Simulation summary

We ran rev-vdW-DF2 on cyclo[CCHCHCHCHCH]_ads → cyclo[CCCHCHCHCH]_ads + H_ads at the Si/Ti-terminated Ti5Si3(0001) surface (remark: not checked against measurements; the program warned about an electronic state) and found that its reaction energy relative to isolated adsorbed species, without coadsorbate interactions is -1.45 eV.
When the band of the Hf-O stretch of OH bonded to Hf (mixed with the torsion of OH bonded to Hf; one mode per cell) at the reacting site before the step OH* + MeSO3H → O3SMe* + H2O on hydroxylated monoclinic HfO2(-111), with 2.3 terminal OH and 2.3 bridging OH per nm² (1.3 nm² cell) is calculated with GGA-PBEsol (remark: such values missed their lab check in r2SCAN+rVV10), the harmonic vibrational frequency is 508 cm^-1.
When substitutional Zr on the Al site next to a N vacancy defect (ZrAl–VN) in wurtzite aluminium nitride (charge +1, spin 1/2, about Cs symmetry, nucleus: Al with 4 N at 1.87 to 1.89 Å, 3.18 Å from the atom with the most spin, mean of 2 alike) is calculated with DD-PBE0 on HSE06 geometries (remark: the isotropic part lacks core polarization), the ²⁷Al isotropic hyperfine coupling constant is 5.94 MHz and the ²⁷Al dipolar hyperfine coupling b (A_∥ = a_iso + 2b) is 0.65 MHz.
When an O atom (bonded to 1 Ga and 2 Zn; 3.24 Å from the defect) at an O vacancy (charge 0; the missing O was bonded to 2 Ga and 1 Zn; nearest metals Ga at 1.5 Å, Ga at 1.7 Å, Zn at 2.6 Å, Zn at 3.2 Å and Ga at 3.6 Å) in amorphous Ga-Zn-O with Ga:Zn = 2:1 is calculated with HSE06 on r²SCAN geometries (remark: such values missed their lab check; a learned potential made the glass), the oxygen-17 quadrupolar coupling C_Q is 5.70 MHz.
We ran rev-vdW-DF2//r²SCAN+rVV10 on the reaction Sn(NMe2)3* + F* + HNMe2(g) → Sn(NMe2)4* + HF(g) at a top Sn atom (originally bonded to 6 F) on SnF4(001) (1.65 nm² cell) (remark: not checked against measurements; a state may be metastable) and found that its reaction energy of ligand uptake is 0.75 eV.
When a single Zn atom adsorbed on the pristine β-Si3N4(0001) surface is calculated with r²SCAN+rVV10 (remark: this method missed its lab check on metal adatoms; the adatom is metastable, as it's lower once it enters or rearranges the surface; it lies within the top layers, so is no ordinary adatom; relaxed in another spin state, of nearly the same energy; the surface is metastable, as it has a lower form), the E_ads (vs. isolated atom, negative = bound) is -1.887 eV.
When an O atom (bonded to 3 In and 1 Zn; 3.70 Å from the defect) at an O vacancy (charge +2; the missing O was bonded to 2 In and 2 Zn; nearest metals Zn at 2.3 Å, In at 2.4 Å, In at 2.4 Å, Zn at 2.7 Å and In at 3.8 Å) in amorphous In-Zn-O with In:Zn = 5:1 is calculated with LAK on r²SCAN geometries (remark: such values missed their lab check; a learned potential made the glass; the sign means little, as η is near 1), the oxygen-17 quadrupolar coupling C_Q is -2.89 MHz.
When an O atom (neighbours Ga at 1.83 Å (which has 4 O), Ga at 1.89 Å (3 O), Zn at 1.98 Å (4 O); 2.81 Å from the defect) at interstitial H (charge -1; as H on metal; nearest metals Ga at 1.6 Å, Zn at 2.9 Å, Zn at 3.1 Å, Ga at 3.2 Å and Zn at 3.4 Å) in amorphous Ga-Zn-O with Ga:Zn = 1:2 is calculated with HSE06 on r²SCAN geometries (remark: such values missed their lab check; a learned potential made the glass; usually not the lowest form at this charge), the oxygen-17 quadrupolar coupling C_Q is 6.10 MHz and the η_Q is 0.53.
We ran r²SCAN+rVV10 with HSE06 band edges on substitutional Br on the P site (BrP) in cubic In4AsP3 [P-43m] (an ordered alloy, in the growth that favours it most, with chemical potentials relative to the elements of -1.27 eV for Br and -0.5 eV for P) (remark: not checked against measurements) and found that its formation energy E_f of the defect with charge +2 for a Fermi level at the top of the valence band is -0.41 eV and its midgap formation energy is 0.73 eV.
When rock salt Al0.67Sc0.33N with Zn on 8.33% of the cation sites and Si on 8.33% of the cation sites (stress-free, one quasi-random Al24Sc16Si4Zn4N48 cell) is calculated with r²SCAN+rVV10, the Q_Bader(Al), mean is 2.52 e, the Q_Bader(Sc), mean is 1.89 e, the Q_Bader(Zn), mean is 1.14 e, the Q_Bader(Si), mean is 3.06 e and the Q_Bader(N), mean is -2.24 e.
We ran r²SCAN molecular dynamics on the recoil ejection of Zn from the surface of (10-10) surface of wurtzite ZnO, originally clean, then Cl-substituted (O replaced by 2 Cl, 1.5 per nm²) (kick along the outward normal to the Zn atom, which has 2 Zn-O and 2 Zn-Cl bonds to the surface and lies 2.85 Å below the highest atom, 1.34 nm² cell at 0 K, one trajectory after a recoil of 13.85 eV, the departing fragment being the kicked atoms with any ligands that hung on them, less any that have broken away) and found that its magnetic moment within the departing fragment's atomic spheres at 8.43 fs is 0.00 μ_B, its magnetic moment within the departing fragment's atomic spheres at 17.53 fs is 0.00 μ_B, its magnetic moment within the departing fragment's atomic spheres at 25.57 fs is 0.00 μ_B, its magnetic moment within the departing fragment's atomic spheres at 35.45 fs is 0.00 μ_B, its magnetic moment within the departing fragment's atomic spheres at 45.85 fs is 0.00 μ_B and its magnetic moment within the departing fragment's atomic spheres at 55.38 fs is 0.00 μ_B.
When the gas-phase reaction between TiF4 and SiHCl yielding the insertion product Ti(SiHClF)F3 is calculated with collision theory for hard spheres 5 Å across (remark: not checked against measurements; no saddle was found, and the real rate may be far lower; may be far slower at low pressure), the log10 of an upper bound on the high-pressure-limit rate coefficient in cm³ molecule⁻¹ s⁻¹ at 100 °C is -9.5, the log10 of an upper bound on the high-pressure-limit rate coefficient in cm³ molecule⁻¹ s⁻¹ at 200 °C is -9.4, the log10 of an upper bound on the high-pressure-limit rate coefficient in cm³ molecule⁻¹ s⁻¹ at 300 °C is -9.4 and the log10 of an upper bound on the high-pressure-limit rate coefficient in cm³ molecule⁻¹ s⁻¹ at 400 °C is -9.3.
We ran r²SCAN on Ru substituting for Si at the coincidence interface of C54 TiSi2(001) with Ru(0001) (substituting on the most open Si site, one solute atom per 0.79 nm², matched at 1:3 surface cells, rotated by 29.9°, Ru strained by 2% and 1.4%, with a the shortest axis and c the longest) (remark: not checked against measurements; an idealized interface, with no sites tried inside the Ru) and found that its energy change on moving the solute from a substitutional site in bulk TiSi2 to the segregation site is -0.30 eV.
We ran r²SCAN+rVV10 on the reaction Si-O + H2S → Si-SH + H-O of one molecule with one Si-O bond in amorphous SiOCN with 11 at.% H (Si40O40N18C10H14 model) (at one 1.66 Å bond picked as typical, with the attacked Si bonded to 2 O, 1 N and 1 C, and the leaving O to 2 Si at an angle of 120° to the bond, at the transition state) (remark: the glass is a bond-switching model; the attacked bond doesn't fully break) and found that its internuclear distance r between the attacked silicon and the leaving oxygen is 1.80 angstrom, its distance between the attacked Si and the S of the molecule is 2.68 angstrom, its S–H distance (S from the molecule, H the transferred atom) is 2.01 angstrom and its distance of the transferred hydrogen atom from the leaving oxygen atom is 1.03 angstrom.
We ran r²SCAN on HSE06 geometries on substitutional Al on the Ga site next to substitutional Zn on the Ga site (AlGa–ZnGa) in wurtzite gallium(III) nitride (charge 0, spin 1/2, about C1 symmetry, nucleus: Ga with 4 N at 1.93 to 1.96 Å, 1.95 Å from the atom with the most spin, the 2nd highest in isotropic coupling's size of 3 such) and found that its C_Q(⁶⁹Ga) is 10.9 MHz and its spin density integrated over the atom's Voronoi cell is -0.005 electrons.
We ran r²SCAN on Pca2₁ Hf0.5Zr0.5O2 with 12.5% Pr on cation sites, compensated by vacancies on 3.12% of O sites (stress-free, one quasi-random Hf14Zr14Pr4O62 cell, single domain, axis 1 the long one and 3 along the polarization as counted from fluorite) (remark: not checked against measurements) and found that its C11 is 297 GPa, its C22 is 354 GPa, its C33 is 358 GPa, its C23 is 127 GPa, its C13 is 104 GPa and its C12 is 130 GPa.
When the reaction Sn-O + HCl → Sn-Cl + H-O of one molecule with one Sn-O bond in amorphous SnO2 network (lowest found in a search over such bonds) is calculated with r²SCAN+rVV10 (remark: this method missed its lab check on reaction energies; a learned potential made the glass; the search is unsure in glasses with a metal; the attacked bond doesn't fully break), the reaction energy relative to the gas-phase molecule and the pristine glass (negative = exothermic) is -0.51 eV.
We ran LAK on r²SCAN geometries on a Ga atom (with a share of the trapped electrons; neighbours O at 1.86, 1.89 and 1.96 Å; nearest metal Ga at 2.49 Å; 1.52 Å from the defect) at an O vacancy (charge 0; the missing O was bonded to 3 Ga; nearest metals Ga at 1.5 Å, Ga at 1.7 Å, Ga at 2.4 Å, Ga at 3.1 Å and Ga at 3.4 Å) in amorphous Ga-Zn-O with Ga:Zn = 5:1 (remark: such values missed their lab check; a learned potential made the glass) and found that its quadrupole interaction constant C_Q of the ⁷¹Ga nucleus is 11.9 MHz and its η_Q is 0.41.
We ran binary-encounter-Bethe (BEB) theory on G0W0 levels//ωB97X-D3(BJ) on gaseous ZrCpCl3 (name: trichloro(cyclopentadienyl)zirconium) (remark: not checked against measurements) and found that its k_iz (Maxwellian, T_e = 2 eV) is 6e-16 m³/s, its k_iz (Maxwellian, T_e = 3 eV) is 5.3e-15 m³/s, its k_iz (Maxwellian, T_e = 5 eV) is 3.6e-14 m³/s and its k_iz (Maxwellian, T_e = 10 eV) is 1.9e-13 m³/s.
When a C atom (in a molecule with no bond to the surface; bonded to H, 2 C and Pt; one of 4 alike) of intact adsorbed Pt(MeCp)Me3 on surface-hydroxylated (0001) α-Al2O3 (areal density of bridging OH = 15.3 nm⁻²) (coverage 0.73 per nm²) is calculated with r²SCAN+rVV10, the C–H bond length is 1.08 angstrom, the shortest C–C bond length is 1.42 angstrom, the longest C–C bond is 1.44 angstrom, the C–Pt bond length is 2.32 angstrom and the height h above the top non-H atom of the adsorbate-free slab is 5.1 angstrom.
We ran r²SCAN on Sb migration by the vacancy mechanism in HfC [Fm-3m] (on Hf's site, paired with a vacancy of Hf) (remark: this method missed its lab check; a lower path may be missing) and found that its diffusion activation energy at constant vacancy concentration is 3.38 eV.
We ran r²SCAN+rVV10 on a loss peak (mostly the antisymmetric B-O stretch of OH bonded to B) in the infrared difference spectrum (after less before, reacting groups only, field normal to the surface, 20 cm-1 line width) of the step B-O-H* + HfCl4 → B-O-HfCl3* + HCl (earlier: BCl3 binds at O-H and loses Cl as HCl, then H2O replaces the grafted group's Cl with OH, releasing HCl (twice)) on α-cristobalite SiO2(101) with a single-silanol density of 4.9 nm⁻² (1.6 nm² cell) (remark: such values missed their lab check in r2SCAN+rVV10; the product may have lower forms) and found that its harmonic vibrational frequency is 1368 cm^-1.
We ran r²SCAN on polar orthorhombic (Pca21) Hf0.5Zr0.5O2 with Ba on 6.25% of the cation sites and compensating vacancies on 3.12% of the O sites ((111) film at 0% biaxial strain, one quasi-random Hf15Zr15Ba2O62 cell, uniform polarization reversal with oxygen crossing the cation planes, through Pbcm) (remark: not checked against measurements) and found that its polarization reversal barrier is 134.4 meV per formula unit, its energy difference between the reversed and initial states at fixed dopant positions is 0.2 meV per formula unit and its ferroelectric polarization P_s along c, half of the total reversal 2P_s is 61.8 μC cm⁻².
When Ti substituting for Si at the coincidence interface of Si-terminated CoSi2(111) with Si-terminated 3C-SiC(111) (substituting on the most compressed Si site, one solute atom per 1.10 nm², matched at 9:13 surface cells, rotated by 13.9°, SiC strained by 1.5% and 1.5%) is calculated with r²SCAN (remark: not checked against measurements; an idealized interface, with no sites tried inside the SiC), the energy change on moving the solute from a substitutional site in bulk CoSi2 to the segregation site is 0.41 eV.